{"formula": "GaAl2As3", "sg": "Cm", "case": "Cm chemical order, 44% hetero-pairs", "xc": "LDA", "remark": "doubtful: it includes the strain energy of another functional's geometry", "energy relative to the Cm order with 39% unlike pairs [meV/atom]": 0.337}